Computed values

CaFe2O4-type CaCo2O4, yttrium substitutional on calcium (YCa) | hybrid DFT (HSE06) (remark: further charges may be stable) | transition level above valence band (+1/0) 2.55 eV | transition level below conduction band (+1/0) 1.00 eV
monoclinic Ag4CdSi2S7 (Cc), missing sulfur atom (VS), Wyckoff site 4a, x = 0.43, y = 0.28, z = 0.94 | r2SCAN with HSE06 band edges (remark: further charges may be stable) | transition level above valence band (+2/0) 0.83 eV | transition level below conduction band (+2/0) 1.55 eV | transition level above valence band (0/-1) 1.89 eV | transition level below conduction band (0/-1) 0.49 eV | transition level above valence band (-1/-2) 2.30 eV | transition level below conduction band (-1/-2) 0.08 eV
cubic strontium titanium oxide, iron substitutional on strontium (FeSr) | DD-RSH-CAM (remark: further charges may be stable; The perfect crystal gains by a distortion that a defect or a carrier set off in another calculation, so it is probably unstable at 0 K, and these numbers are for the undistorted form) | transition level above valence band (+2/+1) 0.71 eV | transition level below conduction band (+2/+1) 3.55 eV | transition level above valence band (+1/0) 2.64 eV | transition level below conduction band (+1/0) 1.62 eV | transition level above valence band (0/-1) 3.67 eV | transition level below conduction band (0/-1) 0.59 eV [observed: SrTiO3 (phase not stated): defect level above the valence band 0.6 eV (for Fe, 973 K, acceptor, approximate)]
orthorhombic BiMg2O2(PO4) (Pnma), tin substitutional on bismuth (SnBi) | DD-RSH-CAM | transition level above valence band (+1/0) 2.50 eV | transition level below conduction band (+1/0) 4.06 eV | transition level above valence band (0/-1) 3.53 eV | transition level below conduction band (0/-1) 3.02 eV